Task: estimate the PBEsol result for MnFeCoNi in Pmm2.
Answer: longest distance from Fe to its first shell of neighbours 2.508 Å

Task: estimate the rVV10 result for orthorhombic FeSe in Cmme (+0.75% biaxial strain in the (001) plane).
Answer: longest distance from Fe to its first shell of neighbours 2.665 Å and strain normal to the (001) plane -0.593 %

Q: What does PBEsol give for Mn2FeCo in Immm?
A: The longest distance from Fe to its first shell of neighbours is 2.400 Å.

Task: estimate the LDA result for marcasite iron disulfide (-1% biaxial strain in the (001) plane).
Answer: longest distance from Fe to its first shell of neighbours 2.194 Å and strain normal to the (001) plane 0.552 %